Calculated properties

With DFT (PBEsol), we obtain for NaLaHf2O6 (I-42m, tetragonal) (+2% uniaxial strain along [001]) a mean lateral strain ε_lat of -0.525 %.
With DFT (r2SCAN), we obtain for HgZnS2 (P63mc, hexagonal) (+2.25% uniaxial strain along [1-100]) a mean lateral strain ε_lat of -0.741 %.
Calculations on TiSn3S7Se (P3m1, trigonal) (-0.8% uniaxial strain along [1-100]) with PBE+D3(BJ) yield a mean lateral strain ε_lat of 0.219 %.
With DFT (PBEsol), we obtain for MgFeO3 (R-3) (-2% uniaxial strain along [0001]) a mean lateral strain ε_lat of 0.507 %.
Calculations on Si2GeSn (P-4m2, tetragonal) (-2% uniaxial strain along [001]) with DFT (r2SCAN) yield a mean lateral strain ε_lat of 0.590 %.
With DFT (PBEsol), we obtain for Ge5Si3 (P3m1, trigonal) (-1.2% uniaxial strain along [0001]) a mean lateral strain ε_lat of 0.191 %.
Calculations on Cd4SSeTe2 (P3m1, trigonal) (+2% uniaxial strain along [0001]) with DFT (PBEsol) yield a mean lateral strain ε_lat of -0.631 %.
Calculations on NbRu4MoC6 (P-6m2, hexagonal) (+3% uniaxial strain along [0001]) with DFT (PBEsol) yield a mean lateral strain ε_lat of -0.806 %.
Calculations on Mg2SSe (P-4m2, tetragonal) (-1.6% uniaxial strain along [001]) with DFT (PBEsol) yield a mean lateral strain ε_lat of 0.675 %.
With DFT (r2SCAN), we obtain for MgAl2CGe (P3m1, trigonal) (-1.2% uniaxial strain along [0001]) a mean lateral strain ε_lat of 0.226 %.
Calculations on Cu2InGaSe4 (I-42m, tetragonal) (+2.25% uniaxial strain along [001]) with DFT (PBE) yield a mean lateral strain ε_lat of -0.832 %.
Calculations on TiHfCN (R3m, rhombohedral) (+3.6% uniaxial strain along [0001]) with DFT (PBE) yield a mean lateral strain ε_lat of -0.710 %.
With DFT (PBEsol), we obtain for β-Ge3N4 (+0.5% uniaxial strain along [1-100]) a mean lateral strain ε_lat of -0.152 %.
With r2SCAN+D3(BJ), we obtain for Cd2ZnCl6 (P-3m1, trigonal) (+3% uniaxial strain along [11-20]) a mean lateral strain ε_lat of -0.994 %.
With DFT (PBE), we obtain for Ta2N (P-31m) (+1.2% uniaxial strain along [0001]) a mean lateral strain ε_lat of -0.393 %.
Calculations on La2NiZnO6 (R-3, rhombohedral) (-1.5% uniaxial strain along [0001]) with DFT (PBEsol) yield a mean lateral strain ε_lat of 0.486 %.
Calculations on In5Bi3 (I4/mcm, tetragonal) (+0.75% uniaxial strain along [110]) with DFT (PBE) yield a mean lateral strain ε_lat of -0.305 %.
With DFT (PBE), we obtain for BaHgO2 (R-3m) (+1.6% uniaxial strain along [1-100]) a mean lateral strain ε_lat of -0.415 %.
Calculations on Rh5B4 (P63/mmc, hexagonal) (-1.5% uniaxial strain along [11-20]) with DFT (r2SCAN) yield a mean lateral strain ε_lat of 0.633 %.
Calculations on PdAuSn2 (P-3m1) (+1.5% uniaxial strain along [0001]) with DFT (PBE) yield a mean lateral strain ε_lat of -0.496 %.
Calculations on NbMo7N8 (P3m1, trigonal) (-3% uniaxial strain along [0001]) with DFT (PBE) yield a mean lateral strain ε_lat of 1.064 %.
Calculations on Ti2ZrSnO8 (I-4, tetragonal) (-1.2% uniaxial strain along [001]) with DFT (PBEsol) yield a mean lateral strain ε_lat of 0.247 %.
Calculations on WMoTe4 (P-3m1) (+2% uniaxial strain along [0001]) with rev-vdW-DF2 yield a mean lateral strain ε_lat of -0.126 %.
Calculations on Li2HCl (R-3m) (+3% uniaxial strain along [1-100]) with DFT (PBEsol) yield a mean lateral strain ε_lat of -0.762 %.
With rev-vdW-DF2, we obtain for ScGe2SbTe5 (P3m1, trigonal) (+0.5% uniaxial strain along [11-20]) a mean lateral strain ε_lat of -0.140 %.
Calculations on WFeCu2Sb2 (P4mm, tetragonal) (+1.5% uniaxial strain along [110]) with DFT (PBEsol) yield a mean lateral strain ε_lat of -0.350 %.
Calculations on Fe6SnGe2Si3 (P3m1) (+1.2% uniaxial strain along [0001]) with DFT (PBEsol) yield a mean lateral strain ε_lat of -0.282 %.
Calculations on BaSrZr2O6 (P4/mmm, tetragonal) (+0.8% uniaxial strain along [001]) with DFT (r2SCAN) yield a mean lateral strain ε_lat of -0.156 %.
With DFT (PBE), we obtain for Nb3V3As2 (R32, rhombohedral) (+0.8% uniaxial strain along [11-20]) a mean lateral strain ε_lat of -0.238 %.
With DFT (PBEsol), we obtain for IrAl2 (P4/mmm, tetragonal) (+1% uniaxial strain along [110]) a mean lateral strain ε_lat of -0.354 %.
Calculations on Cu2InScO4 (P-31m, trigonal) (+1.5% uniaxial strain along [0001]) with DFT (PBE) yield a mean lateral strain ε_lat of -0.587 %.
With DFT (PBE), we obtain for WZ InP (+1.5% uniaxial strain along [0001]) a mean lateral strain ε_lat of -0.302 %.